* Ni$_{8}$W (I4/mmm): MACE-MPA-0 (machine-learned potential) lowest optical phonon at the zone centre (negative if imaginary) 124.2 cm⁻¹
* Nb$_{6}$TiZr$_{2}$ (Fmmm): PET-OMat-S (machine-learned potential) shear modulus (Hill average) 18.26 GPa, Young's modulus (Hill average) 52.19 GPa, highest zone-centre vibration of the computed cell 203.3 cm⁻¹, energy of mixing from TiNb2 and ZrNb2 in the I4/mmm structure 9.513 meV/atom, Poisson's ratio (Hill average) 0.429, longitudinal speed of sound in a polycrystal 4.404 km/s